According to r²SCAN+rVV10, ZnEt2 adsorbed on fluorinated α-Al2O3(0001), with 5.1 terminal F and 5.1 bridging F per nm² (coverage 0.73 per nm², intact) (remark: at best metastable, as a reacted form is lower in r2SCAN+rVV10; a bond of the surface opens) has a minimum C-Al distance between adsorbate C and surface Al of 2.04 Å, a largest-magnitude change in Zn-C bond length on adsorption (signed) of 0.223 Å, a largest change in C–C bond distance upon adsorption of 0.012 Å and a largest-magnitude change in C-H bond length on adsorption (signed) of 0.010 Å. At the rev-vdW-DF2 level, CHCHCCHCCHCH adsorbed on the Al/Cu-terminated (001) surface of η2-CuAl, indexed with b < c < a shows a nearest surface Al distance from adsorbate C of 2.00 Å, a nearest surface Cu distance from adsorbate C of 2.12 Å and a maximum C-C bond length within the adsorbate of 1.47 Å. According to rev-vdW-DF2, CH$_{2}$OH adsorbed on the ZrAl$_{3}$(110) surface, D0₂₃ structure, Al-terminated has a nearest surface Al distance from adsorbate C of 2.05 Å, a nearest surface Al distance from adsorbate O of 1.93 Å, a d_C–H of the adsorbed species of 1.10 Å, a d_C–O of the adsorbed species of 1.50 Å and a d_O–H of the adsorbed species of 0.98 Å. At the rev-vdW-DF2 level, CN adsorbed on Al/Co-terminated CoAl(110) precovered with 14.3 Al per nm² (0.91 nm² cell) shows a nearest surface Al distance from adsorbate C of 2.06 Å, a nearest surface Al distance from adsorbate N of 2.02 Å and a d_C–N of the adsorbed species of 1.19 Å. According to rev-vdW-DF2, CH$_{3}$CHNCH$_{3}$* on Al-terminated Ni$_{2}$Al$_{3}$(10$\bar{1}$1) has a nearest surface Al distance from adsorbate C of 2.09 Å, a nearest surface Al distance from adsorbate N of 1.98 Å, an internal C-C bond length of the adsorbate of 1.53 Å and a longest intra-adsorbate C-N bond length of 1.51 Å. At the rev-vdW-DF2 level, CHCHCHCHCH* on Al-terminated NiAl(100) shows a nearest surface Al distance from adsorbate C of 2.01 Å and a maximum C-C bond length within the adsorbate of 1.56 Å. According to rev-vdW-DF2, CH3 adsorbed on Al-terminated γ-TiAl(110) precovered with 15.3 Al per nm² (1.37 nm² cell) has a nearest surface Al distance from adsorbate C of 1.98 Å and a d_C–H of the adsorbed species of 1.10 Å. According to rev-vdW-DF2, CHCCHCC* on Al/Ir-terminated IrAl(110) precovered with 15.6 Al*/nm² (1.02 nm² cell) (remark: the surface itself rearranges) has a nearest surface Al distance from adsorbate C of 1.96 Å, a maximum C-C bond length within the adsorbate of 1.48 Å and a d_C–H of the adsorbed species of 1.10 Å.